First-principles data

[PBEsol] orthorhombic Li8SnGeO8 [Amm2]: formation energy = -1.99 eV per atom